Calculated properties

At the r²SCAN level, AsAu14Pd (Amm2) shows an avg. Bader vol. (Pd) of 15.8 Å3, an avg. Bader vol. (Au) of 17.6 Å3 and an avg. Bader vol. (As) of 16.5 Å3.

At the r²SCAN level, Ag7F2S2 (C2/m) shows an avg. Bader vol. (Ag) of 18.3 Å3, an avg. Bader vol. (S) of 18.5 Å3 and an avg. Bader vol. (F) of 13.5 Å3.

At the r2SCAN+U+rVV10 level, FeH2C8O8F12 (P-1) shows an avg. Bader vol. (Fe) of 9.4 Å3, an avg. Bader vol. (H) of 1.4 Å3, an avg. Bader vol. (C) of 3.9 Å3, an avg. Bader vol. (O) of 15.7 Å3 and an avg. Bader vol. (F) of 15.1 Å3.

At the r²SCAN level, KCuThS3 (Cmcm) shows an avg. Bader vol. (K) of 21.6 Å3, an avg. Bader vol. (Cu) of 13.9 Å3, an avg. Bader vol. (Th) of 20.5 Å3 and an avg. Bader vol. (S) of 31.5 Å3.

At the r²SCAN level, O6RhSc3 (R-3) shows an avg. Bader vol. (Sc) of 8.6 Å3, an avg. Bader vol. (Rh) of 12.2 Å3 and an avg. Bader vol. (O) of 13.0 Å3.

At the r²SCAN level, ordered RbCd1.5Zn0.5F6 (R-3m) shows an avg. Bader vol. (Rb) of 30.3 Å3, an avg. Bader vol. (Cd) of 13.7 Å3, an avg. Bader vol. (Zn) of 7.3 Å3 and an avg. Bader vol. (F) of 16.3 Å3.

At the r²SCAN level, YRh3Si7 (R-3c) shows an avg. Bader vol. (Y) of 13.8 Å3, an avg. Bader vol. (Rh) of 18.7 Å3 and an avg. Bader vol. (Si) of 13.6 Å3.

According to r²SCAN, Al2AuIr2NiTi2 (P-4m2) has an avg. Bader vol. (Ti) of 9.2 Å3, an avg. Bader vol. (Ni) of 14.2 Å3, an avg. Bader vol. (Ir) of 24.5 Å3, an avg. Bader vol. (Au) of 20.6 Å3 and an avg. Bader vol. (Al) of 6.3 Å3.

According to r2SCAN+U, Mn3O8V2 (Cmce) has an avg. Bader vol. (Mn) of 9.5 Å3, an avg. Bader vol. (V) of 7.5 Å3 and an avg. Bader vol. (O) of 13.9 Å3.

According to r²SCAN, Sr2Au6AlSi (R-3m) has an avg. Bader vol. (Sr) of 20.5 Å3, an avg. Bader vol. (Au) of 28.1 Å3, an avg. Bader vol. (Al) of 6.6 Å3 and an avg. Bader vol. (Si) of 10.8 Å3.

At the r²SCAN level, F5FrK4 (C2/m) shows an avg. Bader vol. (Fr) of 36.9 Å3, an avg. Bader vol. (K) of 20.0 Å3 and an avg. Bader vol. (F) of 18.3 Å3.

At the r²SCAN level, Li2EuSiO4 (P3121) shows an avg. Bader vol. (Li) of 3.0 Å3, an avg. Bader vol. (Eu) of 18.1 Å3, an avg. Bader vol. (Si) of 2.8 Å3 and an avg. Bader vol. (O) of 15.7 Å3.

According to r²SCAN, MgP6Sc5 (C2/m) has an avg. Bader vol. (Sc) of 10.5 Å3, an avg. Bader vol. (Mg) of 5.8 Å3 and an avg. Bader vol. (P) of 28.1 Å3.

According to r²SCAN, PdIn (Cmcm) has an avg. Bader vol. (Pd) of 18.9 Å3 and an avg. Bader vol. (In) of 16.9 Å3.

At the r2SCAN+rVV10 level, BaLaMnSe4 (Cmcm) shows an avg. Bader vol. (Ba) of 26.1 Å3, an avg. Bader vol. (La) of 23.7 Å3, an avg. Bader vol. (Mn) of 10.3 Å3 and an avg. Bader vol. (Se) of 31.8 Å3.

At the r²SCAN level, BaAg2GaGe (P4/nmm) shows an avg. Bader vol. (Ba) of 26.2 Å3, an avg. Bader vol. (Ag) of 22.9 Å3, an avg. Bader vol. (Ga) of 20.6 Å3 and an avg. Bader vol. (Ge) of 23.3 Å3.